First-principles data

## Au2Cu3Sn in C2/m
GGA-PBEsol results
remark: doubtful: the cell and its end members may not have kept one structure
mixing enthalpy with respect to C2/m Cu5Sn and C2/m Au5Sn: -24.60 meV/atom